DFT results

Crystal  Space group  Theory  Remark  Alloy formation enthalpy from the Pm-3m parent compounds MgLu and MgSc [meV atom⁻¹]
trigonal Sc<sub>2</sub>LuMg<sub>3</sub>  P-3m1  LAK  doubtful: it includes the strain energy of another functional's geometry  6.650